Computed values

Within r²SCAN+D3(BJ), HfZrTaSe6 (No. 8) is found to have an E_form of -1.32 eV per atom. Within r²SCAN, Ti3RuCoCu (No. 139) (ordered I4/mmm structure with 80% unlike-atom pairs) is found to have a net magnetization of 0.09 μ_B/atom.